We ran DFT-LDA on Hf0.5Zr0.5O2 in the tetragonal P42/nmc structure with Ca replacing 6.25% of the cations, charge-balanced by vacancies on 3.12% of the O sites (Hf15Zr15Ca2O62 SQS supercell, one configuration, matched to the polar phase's (111) plane at -2% biaxial strain, own lowest-energy orientation) (remark: the same calculation in r2SCAN+rVV10 missed its lab check; the tetragonal cell is distorted, and is tetragonal only on average) and found that its energy relative to the polar Pca21 film is -47.8 meV per formula unit.

We ran HSE06 ΔSCF on an O atom (bonded to 3 Al at 1.76 to 1.90 Å; 2.8 Å from the defect's centre; 2.7 Å into the amorphous Al2O3 from the interface) at an O vacancy (charge +2; 4.2 Å into the amorphous Al2O3 from the interface) in a stack of a-ZrO2 on a-Al2O3 (remark: atoms' shifts narrowly missed their lab check; one small model of the interface; includes a wider rearrangement of the stack; includes this model's interface dipole) and found that its core-level O 1s binding-energy shift (relative to the mean line inside the amorphous ZrO2 without the defect) is 1.73 eV.

We ran r²SCAN on solute In at the Mo(110)/bcc-Ta(110) CSL heterointerface (solute at the most open Mo position (substitutional), 0.63 nm² per solute, 9:8 matched surface cells, 19.5° in-plane twist, 1.1% and 1.1% strain on Ta) (remark: not checked against measurements; an idealized interface, with no sites tried inside the Ta; an atom of the conductor has entered the other material) and found that its segregation energy from a substitutional site in bulk Mo (negative if bound) is 0.13 eV.

When the gas-phase protolysis Ru(CH2CHCH2)2(cod) + CH3OH → Ru(CH2CHCH2)(CH3O)(cod) + CH3CHCH2 (cod: 1,5-cyclooctadiene) is calculated with PBE0-D3(BJ)//ωB97X-D3(BJ) (remark: the same calculation in ωB97M-V missed its lab check on transition metals' reaction enthalpies), the reaction enthalpy at 298 K is 58.0 kJ/mol.

We ran PBEsol on rescaled r²SCAN geometries on a freestanding 1.3-nm-diameter nanowire oriented along the [100] direction of HfSi2 (#63) (30-atom Hf10Si20 repeat unit) (remark: not checked against measurements; partly reconstructed from the ideal cut) and found that its excess energy over the bulk crystal (0 K) is 0.597 eV/atom and its excess energy per nominal surface area (0 K) is 1.94 J/m².

We ran PBEsol on HSE06 geometries on a P–Y defect pair (P(Si)–Y(Zr)) in zircon (ZrSiO4) (+1 charge state, S = 1/2, symmetry close to Cs) and found that its net spin on all the O atoms is 1.05 electrons, its net spin on all the P atoms is 0.00 electrons, its net spin on all the Si atoms is -0.02 electrons, its net spin on all the Y atoms is 0.00 electrons and its net spin on all the Zr atoms is -0.03 electrons.

When zinc blende AlN with Li on 8.33% of the cation sites and V on 8.33% of the cation sites (stress-free, one quasi-random Al40Li4V4N48 cell) is calculated with r²SCAN (remark: not checked against measurements; a structure has almost no gap, so the k-mesh may be too coarse; an electronic state is unsure), the energy relative to the wurtzite phase is -7.5 meV per formula unit.

We ran r²SCAN on CdTe (#216) (strained along the (100) plane normal, no lateral cell relaxation) and found that its true tensile stress (at 1.2% tensile strain) is 0.61 GPa, its true tensile stress (at 3% tensile strain) is 1.50 GPa, its true tensile stress (at 6% tensile strain) is 2.89 GPa, its true tensile stress (at 9% tensile strain) is 4.17 GPa, its true tensile stress (at 12% tensile strain) is 5.34 GPa and its true tensile stress (at 15% tensile strain) is 6.41 GPa.

We ran DD-PBE0 on HSE06 geometries on a Ga–Ta defect pair (Ga(Zr)–Ta(Zr)) in monoclinic ZrO2 (charge +1, spin 1/2, about C1 symmetry, nucleus: O with 3 Zr at 2.04 to 2.19 Å, 2.74 Å from the atom with the most spin) (remark: a lower, rearranged state exists) and found that its isotropic ¹⁷O hyperfine coupling a is -9.57 MHz, its axial ¹⁷O hyperfine coupling b (A∥ = a + 2b) is -9.17 MHz and its net spin on the atom (in its Voronoi cell) is 0.052 electrons.

We ran PBEsol on HSE06 geometries on an Al-on-B substitution (Al(B)) in h-BN (lattice parameters fixed at measured values, defect charge -1, total spin 1/2, approximate point group Cs) (remark: this charge is never the stable one) and found that its net spin on all the Al atoms is 0.23 electrons, its net spin on all the B atoms is 0.50 electrons and its net spin on all the N atoms is 0.28 electrons.

We ran harmonic transition-state theory on RPBE//rev-vdW-DF2 on the reaction IrCl(CO)3* + O* → IrCl(CO)2* + CO2* on Ir(111) precovered with 7.8 O per nm² (cell cross-section 1.03 nm^2) (remark: the barrier may be too high, as the path starts above the reactants' lowest state; the layer rearranges into a higher form than its reference, and a lower one may exist; the barrier may be too low, as DFT didn't follow the whole path; a lower path may have been missed; DFT didn't follow the whole path; may be too fast, as any rise to the separated fragments isn't counted) and found that its log10 of the forward rate constant in s⁻¹ (200 °C, per site at unit coverages) is 1.2, its log10 of the forward rate constant in s⁻¹ (300 °C, per site at unit coverages) is 3.3 and its log10 of the forward rate constant in s⁻¹ (400 °C, per site at unit coverages) is 4.8.

When a Li–Sc defect pair (Li(Mg)–Sc(Mg)) in rocksalt MgO (charge +1, spin 1/2, about Cs symmetry, nucleus: O with 5 Mg at 2.06 to 2.11 Å and 1 Li at 2.07 Å, 2.99 Å from the atom with the most spin, mean of 2 alike) is calculated with HSE (remark: HSE06, which gave the structure, may spread the hole too far), the isotropic ¹⁷O hyperfine coupling a is -4.63 MHz, the axial ¹⁷O hyperfine coupling b (A∥ = a + 2b) is -9.60 MHz, the quadrupole coupling eQVzz/h of ¹⁷O is -1.16 MHz, the field-gradient asymmetry η is 0.16, the net spin on the atom (in its Voronoi cell) is 0.057 electrons and the net s spin on the atom (in its PAW sphere) is 0.001 electrons.